formula  space group  system  expt.  theory  remark  result
rhombohedral intermetallic MgScAu4Zn2  R3m, no. 160  R3m order with 75% unlike pairs  -  MACE-MPA-0 (machine-learned potential)  -  G_VRH 19.75 GPa; polycrystalline Young's modulus (Hill) 55.36 GPa; highest zone-center phonon frequency of the computed cell 246.8 1/cm; energy per atom referenced to the R-3m-ordered phase with 100% unlike pairs 16.12 meV/atom; VRH Poisson's ratio 0.402; v_L (polycrystal) 3.200 km/s
orthorhombic Cd4SeSTe2  Aem2, no. 39  -  -  r2SCAN meta-GGA  -  G_VRH 15.17 GPa; polycrystalline Young's modulus (Hill) 41.14 GPa; VRH Poisson's ratio 0.356; v_L (polycrystal) 3.518 km/s; polycrystalline shear wave velocity 1.665 km/s
monoclinic CuAgAl2S3Te  Pm, no. 6  -  -  PET-OMat-S (machine-learned potential)  -  G_VRH 17.83 GPa; polycrystalline Young's modulus (Hill) 47.74 GPa; highest zone-center phonon frequency of the computed cell 499.2 1/cm; energy per atom referenced to the P1-ordered phase with 67% unlike pairs 61.03 meV/atom; VRH Poisson's ratio 0.339; v_L (polycrystal) 4.224 km/s
NaAg3HfS4  P-43m  -  -  DFT (PBEsol)  -  G_VRH 14.02 GPa; polycrystalline Young's modulus (Hill) 37.60 GPa; elastic stiffness constant C11 70.48 GPa; elastic stiffness constant C12 23.85 GPa; elastic stiffness constant C44 9.85 GPa
kesterite-type Cu2ZnSiS4  -  -  -  DFT (PBEsol)  -  G_VRH 37.55 GPa; polycrystalline Young's modulus (Hill) 98.96 GPa; elastic stiffness constant C11 122.5 GPa; elastic stiffness constant C12 73.03 GPa; elastic stiffness constant C13 75.16 GPa
cubic manganese cobalt silicide Mn2CoSi  F-43m, no. 216  -  -  PET-OMat-S (machine-learned potential)  doubtful: the cell is unstable against strain in DFT  G_VRH 115.0 GPa; polycrystalline Young's modulus (Hill) 291.9 GPa; elastic stiffness constant C11 314.6 GPa; elastic stiffness constant C12 159.4 GPa; elastic stiffness constant C44 149.7 GPa; VRH Poisson's ratio 0.270
K2TeI6  R-3  -  -  r2SCAN+D3(BJ)  -  G_VRH 3.85 GPa; polycrystalline Young's modulus (Hill) 10.50 GPa; elastic stiffness constant C11 19.17 GPa; elastic stiffness constant C12 10.60 GPa; elastic stiffness constant C13 9.51 GPa
NbRu  P4/nmm  -  -  SevenNet-l3i5 (machine-learned potential)  -  G_VRH 41.27 GPa; polycrystalline Young's modulus (Hill) 116.2 GPa; elastic stiffness constant C11 246.3 GPa; elastic stiffness constant C12 207.9 GPa; elastic stiffness constant C13 171.1 GPa; elastic stiffness constant C33 288.4 GPa
tetragonal intermetallic Mn2FeNi3  P4/mmm, no. 123  -  -  MEAM (force field)  -  G_VRH 63.64 GPa; polycrystalline Young's modulus (Hill) 169.3 GPa; elastic stiffness constant C11 291.2 GPa; elastic stiffness constant C12 79.75 GPa; elastic stiffness constant C13 123.5 GPa; elastic stiffness constant C33 261.8 GPa
monoclinic Na2HgSnSSe3  Cm, no. 8  -  -  PET-OMAD-S (machine-learned potential)  -  G_VRH 8.17 GPa; polycrystalline Young's modulus (Hill) 22.17 GPa; VRH Poisson's ratio 0.357; v_L (polycrystal) 2.731 km/s; polycrystalline shear wave velocity 1.287 km/s; Debye characteristic temperature from elastic data 144.3 K
orthorhombic intermetallic CoPd2  Immm, no. 71  -  -  SevenNet-0 (machine-learned potential)  -  G_VRH 47.21 GPa; polycrystalline Young's modulus (Hill) 130.4 GPa; VRH Poisson's ratio 0.381; v_L (polycrystal) 4.819 km/s; polycrystalline shear wave velocity 2.111 km/s; Debye characteristic temperature from elastic data 293.1 K
cubic sodium vanadium telluride Na3VTe4  I-43m, no. 217  -  -  DFT (PBEsol)  -  G_VRH 3.63 GPa; polycrystalline Young's modulus (Hill) 10.27 GPa; elastic stiffness constant C11 31.06 GPa; elastic stiffness constant C12 15.04 GPa; elastic stiffness constant C44 2.00 GPa; VRH Poisson's ratio 0.416
filled beta-cristobalite-type CsTaN2  -  -  -  DFT-LDA  -  G_VRH 31.85 GPa; polycrystalline Young's modulus (Hill) 87.46 GPa; elastic stiffness constant C11 141.7 GPa; elastic stiffness constant C12 101.3 GPa; elastic stiffness constant C44 43.23 GPa
orthorhombic intermetallic Ti2Rh4NiPd  Cmmm, no. 65  -  -  PET-OMat-S (machine-learned potential)  -  G_VRH 104.7 GPa; polycrystalline Young's modulus (Hill) 269.4 GPa; VRH Poisson's ratio 0.286; v_L (polycrystal) 5.917 km/s; polycrystalline shear wave velocity 3.239 km/s; Debye characteristic temperature from elastic data 446.3 K
SrSc2HfO6  R-3  -  -  r2SCAN meta-GGA  -  G_VRH 72.16 GPa; polycrystalline Young's modulus (Hill) 185.3 GPa; elastic stiffness constant C11 267.5 GPa; elastic stiffness constant C12 111.0 GPa; elastic stiffness constant C13 74.12 GPa
tetragonal strontium aluminum sulfide SrAl2S4  I422, no. 97  -  -  vdW-DF2  -  G_VRH 22.09 GPa; polycrystalline Young's modulus (Hill) 55.11 GPa; elastic stiffness constant C11 53.45 GPa; elastic stiffness constant C12 24.56 GPa; elastic stiffness constant C13 17.46 GPa
monoclinic Sc3PO2  C2/c, no. 15  -  -  MACE-MPA-0 (machine-learned potential)  -  G_VRH 81.78 GPa; polycrystalline Young's modulus (Hill) 204.6 GPa; VRH Poisson's ratio 0.251; v_L (polycrystal) 7.733 km/s; polycrystalline shear wave velocity 4.460 km/s; Debye characteristic temperature from elastic data 622.0 K
Nb  -  -  shear modulus = 37.5 GPa (bcc, polycrystal, 298 K, commercial purity), Poisson's ratio = 0.397 (bcc), longitudinal speed of sound = 4.92 km/s (polycrystal, 293 K), transverse speed of sound = 2090 m/s, Debye temperature = 275 K (bcc, calorimetric, approximate)  HISS  doubtful  G_VRH 23.93 GPa; VRH Poisson's ratio 0.439; v_L (polycrystal) 5.059 km/s; polycrystalline shear wave velocity 1.664 km/s; Debye characteristic temperature from elastic data 215.7 K
D022 Ni3Al  -  -  Ni3Al (L1_2, Pm-3m): shear modulus = 77.8 GPa, Young's modulus = 200 GPa (298 K)  EAM (force field)  -  G_VRH 43.03 GPa; polycrystalline Young's modulus (Hill) 114.5 GPa; elastic stiffness constant C11 141.5 GPa; elastic stiffness constant C12 95.36 GPa; elastic stiffness constant C13 97.91 GPa; elastic stiffness constant C33 151.1 GPa
orthorhombic ordered Ta0.5Nb0.5W3  Cmmm, no. 65  -  -  DFT (PBEsol)  -  G_VRH 134.5 GPa; polycrystalline Young's modulus (Hill) 349.7 GPa; VRH Poisson's ratio 0.300; v_L (polycrystal) 5.141 km/s; polycrystalline shear wave velocity 2.750 km/s; Debye characteristic temperature from elastic data 362.4 K
orthorhombic intermetallic Hf4Co2NiIr  Pmm2, no. 25  -  -  PET-OMat-S (machine-learned potential)  -  G_VRH 38.17 GPa; polycrystalline Young's modulus (Hill) 106.1 GPa; VRH Poisson's ratio 0.390; v_L (polycrystal) 3.954 km/s; polycrystalline shear wave velocity 1.678 km/s; Debye characteristic temperature from elastic data 221.5 K
Cr6CSe2  C2/m  -  -  PET-OMat-S (machine-learned potential)  -  G_VRH 29.68 GPa; polycrystalline Young's modulus (Hill) 81.61 GPa; VRH Poisson's ratio 0.375; v_L (polycrystal) 4.572 km/s; polycrystalline shear wave velocity 2.046 km/s; Debye characteristic temperature from elastic data 295.8 K
orthorhombic Ti3Ir2PdZnIn2  Amm2, no. 38  -  -  MACE-MPA-0 (machine-learned potential)  -  G_VRH 46.46 GPa; polycrystalline Young's modulus (Hill) 125.3 GPa; VRH Poisson's ratio 0.349; v_L (polycrystal) 4.405 km/s; polycrystalline shear wave velocity 2.121 km/s; Debye characteristic temperature from elastic data 278.2 K
rhombohedral intermetallic CoPt2Pd3  R32, no. 155  -  -  EAM (force field)  -  G_VRH 63.14 GPa; polycrystalline Young's modulus (Hill) 174.1 GPa; elastic stiffness constant C11 372.1 GPa; elastic stiffness constant C12 225.0 GPa; elastic stiffness constant C13 168.5 GPa; elastic stiffness constant C33 312.0 GPa